First-principles data

compound; space group; functional; remark; result
AuLuO; #129; SevenNet-l3i5+D3(BJ) (machine-learned potential); -; "Hill shear modulus 22.11 GPa; Young's modulus (Voigt–Reuss–Hill average) 61.79 GPa; C11 150.0 GPa; C12 94.93 GPa; C13 80.33 GPa; C33 110.7 GPa"
HfIrCu4; F-43m; PET-OMat-S (machine-learned potential); -; "Hill shear modulus 71.03 GPa; Young's modulus (Voigt–Reuss–Hill average) 188.2 GPa; C11 283.3 GPa; C12 126.4 GPa; C44 66.46 GPa; Poisson's ratio (Voigt–Reuss–Hill average) 0.325"
BiIr4P4Sb3; #1; PET-OMat-S (machine-learned potential); -; "Hill shear modulus 83.95 GPa; Young's modulus (Voigt–Reuss–Hill average) 210.5 GPa; highest Γ-point phonon frequency of the simulation cell 461.3 1/cm; mixing energy relative to IrSbP and IrBiP in the P21/c structure 7.062 meV per atom; Poisson's ratio (Voigt–Reuss–Hill average) 0.254; longitudinal acoustic velocity (polycrystalline average) 4.918 km/s"
AlCaO6SrTa; #216; PBEsol; -; "Hill shear modulus 110.6 GPa; Young's modulus (Voigt–Reuss–Hill average) 276.9 GPa; highest Γ-point phonon frequency of the simulation cell 882.8 1/cm; Poisson's ratio (Voigt–Reuss–Hill average) 0.251; longitudinal acoustic velocity (polycrystalline average) 7.305 km/s; transverse sound velocity vt of the polycrystalline aggregate 4.211 km/s"
Ca2AuAl7; P-4m2; MACE-MPA-0 (machine-learned potential); -; "Hill shear modulus 27.81 GPa; Young's modulus (Voigt–Reuss–Hill average) 72.46 GPa; C11 88.92 GPa; C12 33.34 GPa; C13 49.84 GPa; C33 122.6 GPa"
BDyPtRh2; #123; PET-OMat-S (machine-learned potential); -; "Hill shear modulus 69.78 GPa; Young's modulus (Voigt–Reuss–Hill average) 185.8 GPa; C11 295.7 GPa; C12 132.8 GPa; C13 115.7 GPa; C33 330.4 GPa"
CoNiSn4; #123; SevenNet-0 (machine-learned potential); -; "Hill shear modulus 20.79 GPa; Young's modulus (Voigt–Reuss–Hill average) 57.74 GPa; C11 112.8 GPa; C12 78.23 GPa; C13 67.26 GPa; C33 124.8 GPa"
RbGeAs; P3m1; PBEsol; -; "Hill shear modulus 19.18 GPa; Young's modulus (Voigt–Reuss–Hill average) 48.29 GPa; C11 69.12 GPa; C12 19.16 GPa; C13 19.79 GPa"
CdRh5; #123; PET-OMAD-S (machine-learned potential); -; "Hill shear modulus 119.8 GPa; Young's modulus (Voigt–Reuss–Hill average) 307.2 GPa; C11 434.7 GPa; C12 121.7 GPa; C13 165.4 GPa; C33 349.0 GPa"
AgNaSe; #216; PBEsol; -; "Hill shear modulus 17.51 GPa; Young's modulus (Voigt–Reuss–Hill average) 46.41 GPa; C11 66.38 GPa; C12 33.06 GPa; C44 18.11 GPa; Poisson's ratio (Voigt–Reuss–Hill average) 0.325"
BaGaHgPd; #160; PET-MAD-S 1.6 (machine-learned potential); -; "Hill shear modulus 17.23 GPa; Young's modulus (Voigt–Reuss–Hill average) 46.51 GPa; C11 85.76 GPa; C12 54.83 GPa; C13 38.91 GPa; C33 52.78 GPa"
TaNbTi2C2; P3m1; MACE-MPA-0 (machine-learned potential); -; "Hill shear modulus 69.37 GPa; Young's modulus (Voigt–Reuss–Hill average) 186.1 GPa; C11 375.3 GPa; C12 132.2 GPa; C13 99.97 GPa; C33 351.4 GPa"
AgTlTe; P-6m2; MACE-MPA-0 (machine-learned potential); -; "Hill shear modulus 8.81 GPa; Young's modulus (Voigt–Reuss–Hill average) 23.96 GPa; energy per atom referenced to the Pnma structure 14.97 meV per atom; Poisson's ratio (Voigt–Reuss–Hill average) 0.359; longitudinal acoustic velocity (polycrystalline average) 2.292 km/s; transverse sound velocity vt of the polycrystalline aggregate 1.074 km/s"
BaN2Ti; #129; PBEsol; -; "Hill shear modulus 48.31 GPa; Young's modulus (Voigt–Reuss–Hill average) 127.0 GPa; C11 195.1 GPa; C12 142.5 GPa; C13 65.43 GPa"
Mg3ScY2; #123; PET-OMAD-S (machine-learned potential); -; "Hill shear modulus 22.08 GPa; Young's modulus (Voigt–Reuss–Hill average) 56.47 GPa; C11 53.21 GPa; C12 36.85 GPa; C13 37.49 GPa; C33 53.00 GPa"
Zr3PtS4Se2Te2; P1; rVV10; -; "Hill shear modulus 15.20 GPa; Young's modulus (Voigt–Reuss–Hill average) 39.28 GPa; Poisson's ratio (Voigt–Reuss–Hill average) 0.292"
MgCd2Zn3S6; Cm; MACE-MPA-0+D3(BJ) (machine-learned potential); -; "Hill shear modulus 21.42 GPa; Young's modulus (Voigt–Reuss–Hill average) 58.08 GPa; Poisson's ratio (Voigt–Reuss–Hill average) 0.356; longitudinal acoustic velocity (polycrystalline average) 4.857 km/s; transverse sound velocity vt of the polycrystalline aggregate 2.299 km/s; Debye temperature from elastic constants 275.8 K"
Cd5S5SnTe; #156; MACE-MPA-0 (machine-learned potential); -; "Hill shear modulus 8.66 GPa; Young's modulus (Voigt–Reuss–Hill average) 24.86 GPa; C11 75.87 GPa; C12 56.76 GPa; C13 47.89 GPa; C33 125.2 GPa"
ordered MoAs0.5P0.5; #31; PET-MAD-S 1.6 (machine-learned potential); -; "Hill shear modulus 101.8 GPa; Young's modulus (Voigt–Reuss–Hill average) 255.1 GPa; Poisson's ratio (Voigt–Reuss–Hill average) 0.253; longitudinal acoustic velocity (polycrystalline average) 6.197 km/s; transverse sound velocity vt of the polycrystalline aggregate 3.565 km/s; Debye temperature from elastic constants 473.4 K"
AuBi3Cu; #11; PBEsol; -; "Hill shear modulus 15.62 GPa; Young's modulus (Voigt–Reuss–Hill average) 42.73 GPa; Poisson's ratio (Voigt–Reuss–Hill average) 0.368; longitudinal acoustic velocity (polycrystalline average) 2.501 km/s; transverse sound velocity vt of the polycrystalline aggregate 1.144 km/s; Debye temperature from elastic constants 131.8 K"
ScY4N5; I4/m; PET-MAD-S 1.6 (machine-learned potential); -; "Hill shear modulus 124.0 GPa; Young's modulus (Voigt–Reuss–Hill average) 292.1 GPa; C11 318.3 GPa; C12 69.19 GPa; C13 67.15 GPa; C33 315.4 GPa"
Hf4Hg3Pt4Zn; #2; MACE-MPA-0 (machine-learned potential); doubtful: it relaxed to a cell whose proportions differ from the given one's by over 8%; "Hill shear modulus 31.88 GPa; Young's modulus (Voigt–Reuss–Hill average) 87.88 GPa; highest Γ-point phonon frequency of the simulation cell 148.3 1/cm; mixing energy relative to HfPtZn and HfPtHg in the Cmcm structure 11.05 meV per atom; Poisson's ratio (Voigt–Reuss–Hill average) 0.378; longitudinal acoustic velocity (polycrystalline average) 3.209 km/s"
AgBa2CuP2; #187; HSE06; -; "Hill shear modulus 36.14 GPa; Young's modulus (Voigt–Reuss–Hill average) 89.40 GPa; C11 115.8 GPa; C12 38.12 GPa; C13 29.35 GPa; C33 89.58 GPa"
Cs2Li4AsSb; Pmm2; MACE-MPA-0 (machine-learned potential); -; "Hill shear modulus 12.32 GPa; Young's modulus (Voigt–Reuss–Hill average) 30.54 GPa; Poisson's ratio (Voigt–Reuss–Hill average) 0.240; longitudinal acoustic velocity (polycrystalline average) 3.268 km/s; transverse sound velocity vt of the polycrystalline aggregate 1.912 km/s; Debye temperature from elastic constants 202.7 K"